Computed values

r2SCAN+SOC predicts that the (10-10) surface of ZrPo (P63/mmc) (13.0 Å film) has a density of states within about 0.2 eV of the Fermi energy of 0.332 states/eV per atom.